Simulation summary

MgInAsTe in R3m / r2SCAN+rVV10 / computed band-gap energy: 0.62 eV